First-principles data

r²SCAN gives V3Ni (space group Pm-3n) a magnetization M of 0.0 μB per atom.
r²SCAN predicts that Pt8Mn (space group I4/mmm) has a magnetization M of 0.6 μB per atom.
r²SCAN predicts that GaMn4Ta (space group F-43m) has a magnetization M of 0.0 μB per atom.
r2SCAN+U predicts that Cs4KPu3O12 (space group I4/m) has a magnetization M of 0.2 μB per atom.
r2SCAN+U+rVV10 predicts that Mn2CoO6 (space group C2/m) has a magnetization M of 0.8 μB per atom.
r²SCAN gives CsLiOs2O8 (space group C2/m) a magnetization M of 0.0 μB per atom.
r²SCAN predicts that SnPd2Ti2 (space group Cmcm) has a magnetization M of 0.4 μB per atom.
r2SCAN+U predicts that RbTl2NpF8 (space group I-4m2) has a magnetization M of 0.2 μB per atom.
r²SCAN predicts that La2MnNi3P4 (space group P-4m2) has a magnetization M of 0.0 μB per atom.
r2SCAN+U+rVV10 gives TlCd2MnBr8 (space group P-1) a magnetization M of 0.3 μB per atom.
r2SCAN+U predicts that CaWSbO6 (space group C2/c) has a magnetization M of 0.0 μB per atom.
r2SCAN+U+rVV10 gives WCs2Br4F2 (space group C2/m) a magnetization M of 0.0 μB per atom.
r2SCAN+U predicts that Ca3ZnCoO6 (space group C2/c) has a magnetization M of 0.0 μB per atom.
r²SCAN gives AuLa4Ge3 (space group Pmm2) a magnetization M of 0.1 μB per atom.
r²SCAN predicts that Ni6CrV2 (space group C2/m) has a magnetization M of 0.0 μB per atom.
r²SCAN gives YbPdC2O6 (space group P-1) a magnetization M of 0.0 μB per atom.
r²SCAN predicts that Ca6Sr3Ba2 (space group Immm) has a magnetization M of 0.0 μB per atom.
r²SCAN predicts that Pd15Fe4Mn (space group P4/mmm) has a magnetization M of 1.1 μB per atom.
r2SCAN+rVV10 gives CeLa2K3S6 (space group C2/m) a magnetization M of 0.1 μB per atom.
r2SCAN+rVV10 gives U2Tl3RbSe6 (space group C2/m) a magnetization M of 0.0 μB per atom.
r²SCAN gives Mn3VZr2 (space group P63/mmc) a magnetization M of 0.7 μB per atom.
r²SCAN gives AuPd2Ni (space group P4/mmm) a magnetization M of 0.0 μB per atom.
r²SCAN gives AuMnSrP (space group P4/nmm) a magnetization M of 0.0 μB per atom.
r2SCAN+rVV10 gives CeAcS3 (space group Pnma) a magnetization M of 0.0 μB per atom.
r²SCAN predicts that Ir6NpU (space group P4/mmm) has a magnetization M of 0.0 μB per atom.
r2SCAN+U predicts that Co4MgP12O36 (space group P1) has a magnetization M of 0.0 μB per atom.
r²SCAN gives Nb2Co2Pt (space group P4/mbm) a magnetization M of 0.0 μB per atom.
r²SCAN gives Pt8Ni (space group I4/mmm) a magnetization M of 0.0 μB per atom.
r²SCAN predicts that Na4Sc3US8 (space group R-3m) has a magnetization M of 0.2 μB per atom.
r²SCAN predicts that MnIr3 (space group Pmmm) has a magnetization M of 0.0 μB per atom.
r2SCAN+U gives Ti4Cu3YO12 (space group Im-3) a magnetization M of 0.1 μB per atom.
r²SCAN predicts that CoMnEuGe2 (space group I-4m2) has a magnetization M of 1.8 μB per atom.